Simulation summary

formula & symmetry & system & theory & remark & result \\
\hline
ordered Ge0.125Si0.875 & P-4m2, tetragonal & -4.5% uniaxial strain along [001], other dimensions held & HSEsol & - & calculated smallest direct gap 0.609 eV \\
Cs2ThPbSeS3 & Pm & - & r2SCANh+SOC & - & calculated smallest direct gap 2.846 eV \\
GaKSe2 & I-42d, tetragonal & - & r2SCAN+D3(BJ) & - & calculated band gap 2.34 eV \\
Au2NiFeLa3 & Cm, monoclinic & - & DFT-r2SCAN & not the ground state & calculated band gap 0.00 eV \\
HgAlTlSnBr4 & Cm & - & DFT-PBEsol & - & density 5.966 g/cm³; mean distance to the nearest neighbour 2.873 Å; lattice constant a 12.97 Å; lattice constant b 4.358 Å; lattice constant c 9.359 Å; β of the conventional cell 113.7 ° \\
AlGa3BN5 & R3m, rhombohedral & - & PET-MAD-S 1.6 (machine-learned potential) & without LO-TO splitting & top optical phonon 1127 cm⁻¹ \\
NiAl3 & Pmmm & - & DFT-HSE06 & - & volume 13.9 Å³ per atom \\
SnAlAgS4 & I-4, tetragonal & +1.6% biaxial strain in the (001) plane, other dimensions held & DFT-r2SCAN & - & energy relative to the unstrained cell 2.698 meV/atom; mean in-plane stress, positive in tension 1.081 GPa \\